First-principles data

1. nickel disilicide (NiSi2) (Fm-3m, No. 225), Al_Ni defect, rich limits from the elemental reference phases or the onset of spontaneous vacancy formation, neglecting secondary compound phases: PBEsol on r²SCAN geometries (remark: not checked against measurements) solution energy of Al under Ni-rich conditions, relative to bulk Al 3.00 eV, solution energy of Al under Si-rich conditions, relative to bulk Al 1.65 eV
2. ordered Hf0.5Zr0.5O2 (Pc, No. 7), S_O defect, on the O sublattice with 2 Hf and 2 Zr neighbours, average bond length 2.19 Å, total magnetization 0 μB for q = +4 and 1 μB for q = +3, in a metastable structure at q = +3: HISS (remark: it has rearranged away from the named sites; one charge is never the lowest (negative U); an unsure charge correction; such values missed their lab check) lattice relaxation energy in charge state +4, starting from the relaxed structure of charge state +3 3.21 eV, lattice relaxation energy in charge state +3, starting from the relaxed structure of charge state +4 2.21 eV
3. substitutional Zr on the S site in freestanding 2H-WS2 monolayer: r²SCAN+rVV10 (remark: a lower bound, as the guest's own compounds aren't counted; not checked against measurements) neutral defect formation energy under W-rich conditions, with μ_Zr referenced to hcp Zr 1.49 eV, neutral defect formation energy under S-rich conditions, with μ_Zr referenced to hcp Zr 2.77 eV
4. OH-terminated α-cristobalite SiO2(101) with 4.9 single Si-OH groups per nm², band of the O-H stretch of weakly hydrogen-bonded OH bonded to Hf and Si (mixed with the O-H stretch of hydrogen-bonded OH bonded to Si; one mode per cell) at the reacting site after the step O-HfCl3* + HCOOH → O-HfCl2(O2CH)* + HCl (earlier: HfCl4 binds at O-H and loses Cl as HCl), simulation cell of 1.6 nm²: r²SCAN+rVV10 (remark: the product may have lower forms) average length of the stretching bonds 0.974 Å, Cartesian force constant of the bonded pair projected onto the bond axis 44.6 eV/Å², band composition (share of the assigned motion) 59 %, H-bond contact distance between H and O 2.34 Å
5. uncovered (0001) face of cobalt, C atom (bonded to 3 H and C) of intact adsorbed butanal, 1.19 nm⁻² coverage: r²SCAN on r²SCAN+rVV10 geometries ground-state partial charge on C from Bader analysis 0.00 e
6. fluorine-terminated m-HfO2(001) with a bridging F density of 7.6 nm⁻², O atom (bonded to H and C; donating an H bond to O) of intact adsorbed HCOOH, 0.95 nm⁻² coverage: PBEsol ΔSCF on r²SCAN+rVV10 geometries (remark: its lab check passed, but had no case like this; one of several forms of this termination; the surface is metastable, as it has a lower form) O 1s core ionization energy (relative to the vacuum level of the surface with no adsorbate, calibrated using one experimental peak) 539.29 eV, ΔEB(O 1s) relative to the substrate line 2.77 eV
7. gaseous Mn(EtCp)(OH), name: (ethylcyclopentadienyl)(hydroxo)manganese: ωB97M-V//ωB97X-D3(BJ) (remark: spin-contaminated) change in cation energy upon geometry optimization from the neutral structure -0.34 eV, anion relaxation energy (E_relaxed − E_neutral geometry) -0.21 eV
8. Ta(110) whose terrace holds 3.3 F atoms per nm², etch step *TaF3 + *F → TaF4(g) (the Ta is an adatom, and takes F from the terrace), cell area 1.23 nm²: transition-state theory on rev-vdW-DF2//r²SCAN+rVV10 (remark: not checked against measurements; a lower path may exist; its electronic state is in doubt; the products lie above the transition state) log10 of the rate constant in reciprocal seconds for surmounting the barrier from the start of the path, at 25 °C 0.7, log10 of the rate constant in reciprocal seconds for surmounting the barrier from the start of the path, at 250 °C 6.2, log10 of the rate constant in reciprocal seconds for surmounting the barrier from the start of the path, at 600 °C 9.0
9. monoclinic zirconia (P21/c, No. 14), Si_Zr–Ga_Zr pair, charge -1, atom: Si with 4 O at 1.65 to 1.68 Å, part of the defect: r²SCAN ΔSCF (remark: such values missed their lab check; the frozen core may make Si's shifts 10 to 20% too large) Si 2p core-level shift with respect to Si_Zr in the 0 charge state -0.57 eV, initial-state term of ΔEB(Si 2p) (reference: Si on the Zr site, defect charge 0) -0.63 eV, final-state component of the Si 2p CLS (vs. Si_Zr with q = 0) 0.06 eV
10. amorphous gallium-zinc oxide (1:1 Ga:Zn), Ga atom (bonded to 4 O; 3.30 Å from the defect) at an O vacancy (charge +2; the missing O was bonded to 2 Ga and 1 Zn; nearest metals Ga at 1.9 Å, Zn at 2.0 Å, Ga at 2.7 Å, Ga at 3.3 Å and Zn at 3.4 Å): DFT-r2SCAN (remark: such values missed their lab check; a learned potential made the glass) ⁷¹Ga quadrupolar coupling constant C_Q 13.6 MHz, quadrupole asymmetry parameter η 0.72
11. lone Sb ad-atom on W(110): transition-state theory on RPBE with r²SCAN+rVV10's prefactor (remark: the same calculation in r2SCAN+rVV10 missed its lab check on barriers) single-path hopping rate in the most favourable direction at 25 °C 170 s⁻¹, single-path hopping rate in the most favourable direction at 100 °C 18000 s⁻¹, single-path hopping rate in the most favourable direction at 250 °C 3.6e+06 s⁻¹, single-path hopping rate in the most favourable direction at 400 °C 7e+07 s⁻¹
12. magnesium oxide (MgO), Fe_Mg defect, charge -1, spin 3/2, about D2h symmetry, nucleus: Mg with 6 O at 2.00 to 2.11 Å, 4.22 Å from the atom with the most spin, mean of 4 alike: DFT-HSE06 (remark: the isotropic part lacks core polarization) ²⁵Mg principal hyperfine coupling constant of smallest magnitude -0.64 MHz, ²⁵Mg principal hyperfine coupling constant of intermediate magnitude -0.64 MHz, ²⁵Mg principal hyperfine coupling constant of largest magnitude -0.94 MHz
13. ordered Mg0.25Zn0.75Se (P-43m, No. 215), Au_Zn defect, atomically ordered alloy: DD-RSH-CAM distance between Au and its nearest neighbor Se in the +1 charge state 2.50 Å, Au off-site displacement, q = +1 0.15 Å, distance between Au and its nearest neighbor Se in the -1 charge state 2.58 Å, Au off-site displacement, q = -1 0.01 Å
14. Ni2Al3 (P-3m1, No. 164), Si impurity, rich limits from the elemental reference phases or the onset of spontaneous vacancy formation, neglecting secondary compound phases: optB86b-vdW on r²SCAN geometries (remark: the same calculation in r2SCAN missed its lab check; this route is in doubt) equilibrium activation energy for diffusion by the Ni vacancy mechanism, relative to its most stable site (Ni-rich limit) 7.12 eV, Al-rich equilibrium activation enthalpy of diffusion via V_Ni, with its most stable site as the zero of energy 3.00 eV
15. cubic Y2O3 (Ia-3), vacancy of O next to interstitial H, charge -1, C1 symmetry, atom: the defect's H, with 4 Y and 6 O as neighbours: DFT-r2SCAN Einstein frequency along the stiffest axis (all other atoms fixed) 1125 cm-1, second-highest vibrational wavenumber from the single-atom partial Hessian (all other atoms frozen) 1110 cm-1, lowest vibrational wavenumber from the single-atom partial Hessian (all other atoms frozen) 1003 cm-1
16. nickel monosilicide (NiSi) (Pnma, No. 62), Bi_Si defect, rich limits from the elemental reference phases or the onset of spontaneous vacancy formation, neglecting secondary compound phases: optB86b-vdW on r²SCAN geometries (remark: not checked against measurements) solution energy of Bi under Ni-rich conditions, relative to bulk Bi 1.74 eV, solution energy of Bi under Si-rich conditions, relative to bulk Bi 2.72 eV